Calculated properties

compound; case; theory; shortest H-Rh distance [Å]; Bader charge of the H solute [e]; expansion normal to the boundary, relative to the clean one [Å]
H at the Σ5 (210)[001] symmetric tilt grain boundary of Rh (fcc); interstitial, 1.24 solute atoms per nm²; r2SCAN; 1.86; -0.09; 0.02